| compound | case | functional | remark | ε_opt(+1→0) above the m-HfO₂ VBM [eV] | Franck-Condon shift in the final state of the +1 → 0 charge transition [eV] | ε_opt(0→+1) above the m-HfO₂ VBM [eV] | Franck-Condon shift in the final state of the 0 → +1 charge transition [eV] | mass-weighted distortion ΔQ (+1/0) [amu^½ Å] |
|---|---|---|---|---|---|---|---|---|
| O vacancy near the monoclinic-HfO₂(001)/amorphous-SiO₂ interface | 3.5 Å into the monoclinic HfO₂ layer from interface 2, 3-fold coordinated by Hf | HSE06 | one site in one model; a nearby site is lower; a lower state of another sort isn't counted; this method missed its lab check | 5.12 | 1.07 | 2.90 | 1.16 | 4.1 |